Simulation summary

At the PBEsol level, cubic double perovskite Ba2BiO6Ta shows a total energy with respect to the C2/m structure of 18.07 meV atom⁻¹. According to r2SCAN, rhombohedral barium bismuthate (space group R-3) (remark: doubtful: it includes the strain energy of another functional's geometry) has a total energy with respect to the C2/m structure of 0.82 meV atom⁻¹. At the MACE-MPA-0 (machine-learned potential) level, ferroelectric lithium niobate shows a total energy with respect to the C2/m structure of -46.37 meV atom⁻¹. According to PBE, HZO (space group P2_1/c) has a total energy with respect to the C2/m structure of -40.31 meV atom⁻¹. According to SevenNet-0 (machine-learned potential), B2 TiCu (space group Pm-3m) has a total energy with respect to the C2/m structure of -13.61 meV atom⁻¹. At the MACE-MPA-0 (machine-learned potential) level, gallium(III) oxide (space group R3m) shows a total energy with respect to the C2/m structure of 83.21 meV atom⁻¹. At the PBE+D3(BJ) level, trigonal selenium shows a total energy with respect to the C2/m structure of -98.41 meV atom⁻¹. At the PBE level, Mg3O4Zn (space group Cmmm) shows a total energy with respect to the C2/m structure of 0.76 meV atom⁻¹, a Voigt–Reuss–Hill shear modulus of 108.7 GPa and a Hill-averaged Young's modulus of 264.6 GPa. At the PBEsol level, silicon (space group Ia-3) (remark: doubtful: it includes the strain energy of another functional's geometry) shows a total energy with respect to the C2/m structure of 51.13 meV atom⁻¹. According to PBE, MgO2Zn (space group P3m1) (remark: doubtful: it includes the strain energy of another functional's geometry) has a total energy with respect to the C2/m structure of -37.25 meV atom⁻¹. At the MACE-MPA-0 (machine-learned potential) level, bismuth (space group P4/nmm) (remark: doubtful) shows a total energy with respect to the C2/m structure of 0.44 meV atom⁻¹.